Calculated properties

Cl/Si(100)-(2×1) (1 ML, one Cl per dimer atom), C atom (in CH3; bonded to 3 H, and to Si of the surface) of reacted AlMe2(OiPr) (split into C4H10AlClO (with Cl from the slab, with no bond to the surface) and CH3 (on Si)), coverage 0.85 per nm²
functional: r2SCAN+rVV10
remark: other products may be lower
bond length C-H: 1.09 Å
bond length C-Si (to the surface): 1.88 Å
height above the adsorbate-free surface's top heavy atom: -0.1 Å

amorphous SiO2 after drying, with 1.4 free OH/nm² and exposed, strained Si centers, C atom (bonded to 2 H, N and C) of intact adsorbed BuNH2, coverage 0.69 per nm²
functional: r2SCAN+rVV10
remark: one small patch, and a learned potential made the glass; the surface is metastable, as it has a lower form
bond length C-H: 1.09 Å
bond length C-N: 1.50 Å
bond length C-C: 1.52 Å
height above the adsorbate-free surface's top heavy atom: 0.7 Å

clean Ru(0001), C atom (bonded to 3 H and C) of intact adsorbed acetic acid, coverage 0.99 per nm²
functional: r2SCAN+rVV10
bond length C-H: 1.09 Å
bond length C-C: 1.49 Å
height above the adsorbate-free surface's top heavy atom: 4.5 Å

Mo(110), with half a layer of O in threefold hollows (2×1), C atom (bonded to 3 H and C; one of 2 alike) of intact adsorbed iPrOH, coverage 0.89 per nm²
functional: r2SCAN+rVV10
bond length C-H: 1.09 Å
bond length C-C: 1.51 Å
height above the adsorbate-free surface's top heavy atom: 2.8 Å